DFT results

At the r2SCAN+rVV10 level, W(NtBu)2(NMe2)2 adsorbed on bare GaN(10-10) (coverage 0.55 per nm², intact) shows a min. d(W–N), adsorbate W to surface N of 2.15 Å, a min. d(N–Ga), adsorbate N to surface Ga of 1.97 Å, a largest change in W–N bond distance upon adsorption of 0.293 Å, a largest change in C–N bond distance upon adsorption of 0.035 Å and a largest change in C–H bond distance upon adsorption of -0.010 Å.